{"compound": "the reaction AlHCl2* → AlHCl* + Cl* on Ir(111)", "method": "r²SCAN+rVV10//rev-vdW-DF2", "remark": "the same calculation in rev-vdW-DF2 missed its lab check; a bond is so stretched that an adsorbate may be little more than its pieces", "energy barrier for the surface reaction from the adsorbed initial state [eV]": 0.38}
{"compound": "CH2CO(ads) → CH2(ads) + CO(ads) on RhSi(011) with Si termination, MnP structure type, axes b < a < c", "method": "optB88-vdW//rev-vdW-DF2", "remark": "the same calculation in rev-vdW-DF2 missed its lab check", "energy barrier for the surface reaction from the adsorbed initial state [eV]": 0.85, "transition-state energy referenced to the vapor-phase reactant [eV]": -0.78}
{"compound": "the reaction CH2CH* → CH2C* + H* on Ru(0001)", "method": "rev-vdW-DF2", "remark": "this method missed its lab check", "energy barrier for the surface reaction from the adsorbed initial state [eV]": 0.10}
{"compound": "SiH2Br* → SiHBr* + H* on C49 TiSi2(021) (Si-terminated, a < c < b setting)", "method": "r²SCAN+rVV10//rev-vdW-DF2", "remark": "the same calculation in rev-vdW-DF2 missed its lab check; the barrier may be too low, as DFT didn't follow the whole path", "energy barrier for the surface reaction from the adsorbed initial state [eV]": 0.60}
{"compound": "CH3CCH2(a) → CH3CCH(a) + H(a) on the W(110) facet", "method": "optB88-vdW//rev-vdW-DF2", "remark": "the same calculation in rev-vdW-DF2 missed its lab check; the saddle is mainly another motion than the bond's breaking", "energy barrier for the surface reaction from the adsorbed initial state [eV]": 0.07}
{"compound": "elementary step CH3NH* → CH3* + NH* on RhAl(110) with mixed Al/Rh termination", "method": "optB88-vdW//rev-vdW-DF2", "remark": "the same calculation in rev-vdW-DF2 missed its lab check", "energy barrier for the surface reaction from the adsorbed initial state [eV]": 1.68}
{"compound": "CH3O(a) → HCHO(a) + H(a) on the Co(0001) facet", "method": "rev-vdW-DF2", "remark": "this method missed its lab check", "energy barrier for the surface reaction from the adsorbed initial state [eV]": 0.90}
{"compound": "*CH2NH → *CHNH + *H on the Co/Si-terminated CoSi2(110) facet", "method": "rev-vdW-DF2", "remark": "this method missed its lab check", "energy barrier for the surface reaction from the adsorbed initial state [eV]": 0.61, "transition-state energy referenced to the vapor-phase reactant [eV]": -1.33}
{"compound": "the reaction Al(CH3)3* → Al(CH3)2* + CH3* on Al-terminated θ-CuAl2(001) precovered with 8.2 Cl per nm²", "system": "1.46 nm² cell", "method": "optB88-vdW//rev-vdW-DF2", "remark": "the same calculation in rev-vdW-DF2 missed its lab check on clean surfaces' barriers; the surface itself rearranges; the layer rearranges into a higher form than its reference, and a lower one may exist", "energy barrier for the surface reaction from the adsorbed initial state [eV]": 0.69}
{"compound": "MoO(OH)Cl2(a) → MoO2Cl2(a) + H(a) on the Mo(321) facet", "method": "r²SCAN+rVV10//rev-vdW-DF2", "remark": "the same calculation in rev-vdW-DF2 missed its lab check", "energy barrier for the surface reaction from the adsorbed initial state [eV]": 0.84}
{"compound": "reaction Ti(CH3CH(CH3)O)4(NH2)* → Ti(CH3CH(CH3)O)4* + NH2* on N/Ti-terminated TiN(100)", "method": "r²SCAN+rVV10//rev-vdW-DF2", "remark": "the same calculation in rev-vdW-DF2 missed its lab check", "energy barrier for the surface reaction from the adsorbed initial state [eV]": 1.11}
{"compound": "Cu(CH3CH(CH3)NC(CH3)NC(CH3)CH3)* → Cu* + CH3CH(CH3)NC(CH3)NC(CH3)CH3* on Cu(111)", "method": "rev-vdW-DF2", "remark": "this method missed its lab check", "energy barrier for the surface reaction from the adsorbed initial state [eV]": 1.14}